Simulation summary

According to r2SCAN on HSE06 geometries, an O interstitial defect neighboring a vacancy in diamond cubic Si (charge -1, spin 1/2, about C2v symmetry, nucleus: Si with 4 Si at 2.36 to 2.37 Å, 3.97 Å from the atom with the most spin, mean of 2 alike) has a net spin on the atom (in its Voronoi cell) of 0.026 electrons.
According to r2SCAN on HSE06 geometries, C at the La position in A-type La2O3 (charge +3, spin 1, about C1 symmetry, nucleus: La with 7 O at 2.35 to 2.77 Å, 2.77 Å from the atom with the most spin) (remark: a lower, rearranged state exists; not fully relaxed) has a net spin on the atom (in its Voronoi cell) of -0.009 electrons.
According to r2SCAN on HSE06 geometries, Co at the Ga position in indium gallium zinc oxide InGaZnO4 (P2/m, #10) (Ga and Zn ordered in rows, charge +1, spin 3/2, about Cs symmetry, nucleus: Ga with 5 O at 1.86 to 2.14 Å, 3.32 Å from the atom with the most spin, mean of 2 alike) (remark: the ground state is unsure) has a net spin on the atom (in its Voronoi cell) of 0.005 electrons.
At the HSE06 hybrid DFT level, La at the Hf position in monoclinic HfO2 (charge +1, spin 1, about C1 symmetry, nucleus: Hf with 7 O at 2.00 to 2.31 Å, 2.11 Å from the atom with the most spin) (remark: a lower, rearranged state exists) shows a net spin on the atom (in its Voronoi cell) of -0.013 electrons, a net s spin on the atom (in its PAW sphere) of -0.001 electrons and a net d spin on the atom (in its PAW sphere) of -0.013 electrons.